- AgIn3Te5 (C222): DFT-r2SCAN calculated density 5.66 g/cm³, decomposition energy (negative if stable) 5 meV atom⁻¹, cohesive energy of the solid 2.80 eV atom⁻¹